We ran DD-PBE0 on HSE06 geometries on Ir on Si's site in diamond cubic Si (Fd-3m) (charge 0, spin 1/2, about C3v symmetry, nucleus: Si with 4 Si at 2.35 to 2.36 Å, 7.62 Å from the atom with the most spin, mean of 3 alike) and found that its net spin on the atom (in its Voronoi cell) is 0.009 electrons.